Compound & Space group & Case & Functional & Remark & Result \\
\hline
cubic Y2O3 & Ia-3 & Au_i diffusion, path: the lowest for long-range travel, charge -1 & DFT (PBEsol) & a rival form or path lies close; not checked against measurements & pressure derivative of the migration barrier, dE_m/dP -2.6 Å^3; biaxial strain sensitivity of the activation energy for migration, (001) plane, tension positive, signed minimum over orientations -40 meV/%; biaxial strain sensitivity of the activation energy for migration, (001) plane, tension positive, signed maximum over orientations 139 meV/%; lower limit over orientations of the slope of hopping barrier versus tensile strain, uniaxial loading along [110] -64 meV/%; largest (most positive) strain coefficient of the migration energy among orientations, under uniaxial tension along [110] 85 meV/% \\
θ-Al2O3 & - & Pd_i diffusion, path: the lowest for long-range travel along one line, charge +2 & DFT (PBEsol) & a rival form or path lies close; not checked against measurements & pressure derivative of the migration barrier, dE_m/dP 4.4 Å^3; biaxial strain sensitivity of the activation energy for migration, (001) plane, tension positive -255 meV/%; change in migration barrier per unit tensile strain, uniaxial stress along [100] -84 meV/% \\
cubic Sc2O3 & Ia-3 & diffusion of Sc-site La via Sc vacancies, path: the lowest for long-range travel, charge -3 & DFT (PBEsol) & a rival form or path lies close; not checked against measurements & pressure derivative of the migration barrier, dE_m/dP -3.7 Å^3; biaxial strain sensitivity of the activation energy for migration, (001) plane, tension positive, signed minimum over orientations 11 meV/%; biaxial strain sensitivity of the activation energy for migration, (001) plane, tension positive, signed maximum over orientations 94 meV/%; lower limit over orientations of the slope of hopping barrier versus tensile strain, uniaxial loading along [110] -52 meV/%; largest (most positive) strain coefficient of the migration energy among orientations, under uniaxial tension along [110] 64 meV/% \\
zircon-type HfSiO4 & - & Ag_i diffusion, path: the lowest for long-range travel along one line, charge 0 & DFT (PBEsol) & a rival form or path lies close; not checked against measurements & pressure derivative of the migration barrier, dE_m/dP -0.4 Å^3 \\
Ni & Fm-3m & diffusion of Ni-site Re via Ni vacancies, path: the lowest for long-range travel & RPBE & a rival form or path lies close; this method missed its lab check & pressure derivative of the migration barrier, dE_m/dP 0.1 Å^3; biaxial strain sensitivity of the activation energy for migration, (111) plane, tension positive, signed minimum over orientations -14 meV/%; biaxial strain sensitivity of the activation energy for migration, (111) plane, tension positive, signed maximum over orientations 11 meV/%; lower limit over orientations of the slope of hopping barrier versus tensile strain, uniaxial loading along [100] -83 meV/%; largest (most positive) strain coefficient of the migration energy among orientations, under uniaxial tension along [100] 41 meV/% \\
hexagonal La2O3 & P-3m1 & S_i diffusion, path: the lowest for long-range travel within one plane, charge +2 & DFT (PBEsol) & a rival form or path lies close; not checked against measurements & pressure derivative of the migration barrier, dE_m/dP 9.8 Å^3; biaxial strain sensitivity of the activation energy for migration, (001) plane, tension positive 7 meV/%; lower limit over orientations of the slope of hopping barrier versus tensile strain, uniaxial loading along [100] -99 meV/%; largest (most positive) strain coefficient of the migration energy among orientations, under uniaxial tension along [100] 52 meV/% \\
Ag & Fm-3m & Mo migration by the vacancy mechanism, path: the lowest for long-range travel, on Ag's site, paired with a vacancy of Ag & DFT (PBEsol) & a rival form or path lies close; this method missed its lab check & pressure derivative of the migration barrier, dE_m/dP 2.9 Å^3; biaxial strain sensitivity of the activation energy for migration, (111) plane, tension positive, signed minimum over orientations -40 meV/%; biaxial strain sensitivity of the activation energy for migration, (111) plane, tension positive, signed maximum over orientations -9 meV/%; lower limit over orientations of the slope of hopping barrier versus tensile strain, uniaxial loading along [100] -68 meV/%; largest (most positive) strain coefficient of the migration energy among orientations, under uniaxial tension along [100] 29 meV/% \\
C & Fd-3m & Pt_i diffusion, path: the lowest for long-range travel, charge 0 & r2SCAN meta-GGA & a rival form or path lies close; this method missed its lab check & pressure derivative of the migration barrier, dE_m/dP 1.2 Å^3; biaxial strain sensitivity of the activation energy for migration, (001) plane, tension positive, signed minimum over orientations -233 meV/%; biaxial strain sensitivity of the activation energy for migration, (001) plane, tension positive, signed maximum over orientations 131 meV/%; lower limit over orientations of the slope of hopping barrier versus tensile strain, uniaxial loading along [110] -273 meV/%; largest (most positive) strain coefficient of the migration energy among orientations, under uniaxial tension along [110] 187 meV/% \\
rutile GeO2 & - & diffusion of Ge-site Sn via Ge vacancies, path: the lowest for long-range travel along one line, charge -4 & r2SCAN meta-GGA & a rival form or path lies close; not checked against measurements & pressure derivative of the migration barrier, dE_m/dP 0.3 Å^3; biaxial strain sensitivity of the activation energy for migration, (001) plane, tension positive -1 meV/%; lower limit over orientations of the slope of hopping barrier versus tensile strain, uniaxial loading along [100] -118 meV/%; largest (most positive) strain coefficient of the migration energy among orientations, under uniaxial tension along [100] 118 meV/% \\
hcp Co & - & diffusion of Co-site Pt via Co vacancies, path: the lowest for long-range travel & DFT (PBEsol) & a rival form or path lies close; the same calculation in RPBE missed its lab check & pressure derivative of the migration barrier, dE_m/dP 0.5 Å^3; biaxial strain sensitivity of the activation energy for migration, (001) plane, tension positive -76 meV/%; lower limit over orientations of the slope of hopping barrier versus tensile strain, uniaxial loading along [100] -46 meV/%; largest (most positive) strain coefficient of the migration energy among orientations, under uniaxial tension along [100] 25 meV/% \\
CuAu-type In0.5Ga0.5As & - & Pd_i diffusion, an ordered alloy, path: the lowest for long-range travel within one plane, charge 0 & r2SCAN meta-GGA & a rival form or path lies close; not checked against measurements & pressure derivative of the migration barrier, dE_m/dP 4.4 Å^3; biaxial strain sensitivity of the activation energy for migration, (001) plane, tension positive -13 meV/%; ∂Ea/∂ε for uniaxial [100] tension, tetragonal setting, tensile strain positive -6 meV/% \\
zinc-blende InP & F-43m & La migration by the interstitial mechanism, path: the lowest for long-range travel, charge +3 & r2SCAN meta-GGA & a rival form or path lies close; this method missed its lab check & pressure derivative of the migration barrier, dE_m/dP -6.1 Å^3; biaxial strain sensitivity of the activation energy for migration, (001) plane, tension positive, signed minimum over orientations -4 meV/%; biaxial strain sensitivity of the activation energy for migration, (001) plane, tension positive, signed maximum over orientations 37 meV/%; lower limit over orientations of the slope of hopping barrier versus tensile strain, uniaxial loading along [110] -16 meV/%; largest (most positive) strain coefficient of the migration energy among orientations, under uniaxial tension along [110] 31 meV/% \\